Simulation summary

1. Ta₂Te₂Se (C2/m, No. 12): HSE06+D3(BJ) density of states within about 0.2 eV of the Fermi level 0.256 states/eV per atom
2. ZrTa2C (Cmmm), (100) surface, 7.2 Å film: r²SCAN density of states within about 0.2 eV of the Fermi level 0.865 states/eV per atom
3. lanthanum monoxide, (110) surface slab, thickness ≈ 10 Å, Nd substituted for the outermost La: r²SCAN density of states within about 0.2 eV of the Fermi level 0.698 states/eV per atom, spin polarisation near the Fermi level 67.93 %, largest spin moment on one atom 3.208 μB
4. InAl₂P₂Sb (P3m1, No. 156): LDA density of states within about 0.2 eV of the Fermi level 0.133 states/eV per atom
5. Ta₅Fe (P4/mmm, No. 123), (1 1 0) surface plane, 6.7 Å thick: PBEsol density of states within about 0.2 eV of the Fermi level 1.354 states/eV per atom, spin polarisation near the Fermi level 6.63 %, largest spin moment on one atom 0.976 μB
6. VGe2 (I4/mmm), (100) surface, 8.1 Å film: r²SCAN (remark: doubtful) density of states within about 0.2 eV of the Fermi level 0.590 states/eV per atom, spin polarisation near the Fermi level -10.13 %, largest spin moment on one atom 2.322 μB
7. Y₂CuAl₃ (Cm, No. 8), (0 1 0) surface plane, 4.4 Å thick: r²SCAN (remark: doubtful) density of states within about 0.2 eV of the Fermi level 0.666 states/eV per atom
8. SrCd₂Ge₂ (I4/mmm, No. 139), (1 0 0) surface plane, 6.7 Å thick: rev-vdW-DF2 density of states within about 0.2 eV of the Fermi level 0.449 states/eV per atom
9. Ca₂AlSi (Amm2, No. 38), (0 1 0) surface plane, 11.1 Å thick: HSE06 density of states within about 0.2 eV of the Fermi level 0.295 states/eV per atom
10. SrCa2Zn2 (I4/mmm): HSE06 density of states within about 0.2 eV of the Fermi level 0.754 states/eV per atom
11. V₂MoO₆ (P4₂/mnm, No. 136), (0 0 1) surface plane, 4.1 Å thick: r²SCAN density of states within about 0.2 eV of the Fermi level 0.621 states/eV per atom
12. MgY2Rh3 (P-3m1), (10-10) surface, 12.1 Å film: rev-vdW-DF2 (remark: doubtful) density of states within about 0.2 eV of the Fermi level 0.391 states/eV per atom
13. TiPtAuCu (I-4m2, No. 119): PBEsol (remark: doubtful: the average over energy may be far from the value at the Fermi level itself, and can even change the other way) density of states within about 0.2 eV of the Fermi level 0.803 states/eV per atom
14. Mg₂Rh, (110) surface slab, thickness ≈ 11 Å, Ti substituted for the outermost Mg: r²SCAN density of states within about 0.2 eV of the Fermi level 0.715 states/eV per atom
15. Au₄Cu₄Ge (I4/mmm, No. 139), (0 0 1) surface plane, 5.7 Å thick: HSE06 (remark: doubtful) density of states within about 0.2 eV of the Fermi level 0.148 states/eV per atom
16. Zr₃Pt₃ZnAl₂ (Amm2, No. 38), (0 1 0) surface plane, 12.2 Å thick: r²SCAN density of states within about 0.2 eV of the Fermi level 0.618 states/eV per atom
17. Ni3Au2In2 (R-3m), (0001) surface, 20.0 Å film: WC density of states within about 0.2 eV of the Fermi level 0.556 states/eV per atom
18. SrZn₂AlSi (I4mm, No. 107): SG4 density of states within about 0.2 eV of the Fermi level 0.232 states/eV per atom
19. vanadium monoxide, (11-20) surface slab, thickness ≈ 9 Å, S substituted for the outermost O: HSE06 density of states within about 0.2 eV of the Fermi level 0.398 states/eV per atom
20. ThN, (001) film, about 13 Å thick: PBEsol density of states within about 0.2 eV of the Fermi level 0.427 states/eV per atom
21. Sr₂GaSbP (P2₁/m, No. 11): r²SCAN+SOC density of states within about 0.2 eV of the Fermi level 0.382 states/eV per atom
22. AgInSn₂ (P4/mmm, No. 123): MS-B86bl density of states within about 0.2 eV of the Fermi level 0.405 states/eV per atom, mean Fermi velocity 9.640 10⁵ m/s
23. Y₅P₄S, (100) surface slab, ~9 Å thick ({310} of the parent cubic lattice): HSE03 density of states within about 0.2 eV of the Fermi level 0.208 states/eV per atom
24. SrZn (Pnma, No. 62), (0 0 1) surface plane, 15.5 Å thick: r²SCAN density of states within about 0.2 eV of the Fermi level 0.810 states/eV per atom
25. Co₅Te₆ (R-3, No. 148), (10-11) surface plane, 10.8 Å thick: r²SCAN density of states within about 0.2 eV of the Fermi level 0.786 states/eV per atom
26. Mg3Zn3Ga2 (Cmcm), (110) surface, 7.7 Å film: PBEsol density of states within about 0.2 eV of the Fermi level 0.383 states/eV per atom
27. MnPdTe₂ (R3m, No. 160): rVV10 density of states within about 0.2 eV of the Fermi level 0.470 states/eV per atom, mean Fermi velocity 4.633 10⁵ m/s, spin polarisation near the Fermi level 30.32 %, largest spin moment on one atom 3.698 μB
28. YZr₄N₄ (I4/m, No. 87): WC density of states within about 0.2 eV of the Fermi level 0.345 states/eV per atom
29. dihafnium sulfide (P-3m1, No. 164), (11-20) surface plane, 10.3 Å thick: r²SCAN+SOC density of states within about 0.2 eV of the Fermi level 0.490 states/eV per atom
30. Zr₃N₂ (R3m, No. 160), (11-20) surface plane, 4.8 Å thick: HSE06 density of states within about 0.2 eV of the Fermi level 0.490 states/eV per atom
31. NbRh (P4/mmm): HSE06 density of states within about 0.2 eV of the Fermi level 0.674 states/eV per atom, mean Fermi velocity 7.284 10⁵ m/s
32. WPd4 (R-3m), (10-11) surface, 7.1 Å film: r²SCAN density of states within about 0.2 eV of the Fermi level 1.318 states/eV per atom